Calculated properties

sapphire (Al2O3), Ru at an interstitial site, charge 0, spin 1, about S6 symmetry, nucleus: Ru with 2 Al at 2.20 Å and 6 O at 2.22 Å, part of the defect and with the most spin by PBEsol on HSE06 geometries (remark: not checked against measurements; the ground state is unsure) => ¹⁰¹Ru NQCC (eQV_zz/h) 98.5 MHz
rutile TiO2 in P42/mnm, Ru on Ti's site, charge -1, spin 1/2, about D2h symmetry, nucleus: Ru with 6 O at 2.00 to 2.05 Å, part of the defect and with the most spin by DD-PBE0 on HSE06 geometries (remark: not checked against measurements) => ¹⁰¹Ru NQCC (eQV_zz/h) -132 MHz